At the rev-vdW-DF2 level, CH3N(a) → CH2N(a) + H(a) on the (110) face of CsCl-prototype RuSi terminated by both Ru and Si (remark: not checked against measurements) shows a reaction energy at infinite separation of the adsorbed species of 0.23 eV.
At the RPBE//rev-vdW-DF2 level, the reaction CH3N(CH3)CH2C(CH2)O* + O* → CH3N(CH3)CHC(CH2)O* + OH* on Cu(111) (remark: not checked against measurements) shows a reaction energy at infinite separation of the adsorbed species of -0.29 eV.
At the rev-vdW-DF2 level, MoO2Br2* dissociation to MoO2Br* + Br* at the (111) surface of molybdenum (remark: this method puts whole depositions too far uphill) shows a reaction energy at infinite separation of the adsorbed species of -0.59 eV.
According to r²SCAN+rVV10//rev-vdW-DF2, C2H5* → CH3* + CH2* on Si-terminated RhSi(011) (MnP type, lattice parameters b < a < c) (remark: not checked against measurements) has a reaction energy at infinite separation of the adsorbed species of 0.25 eV.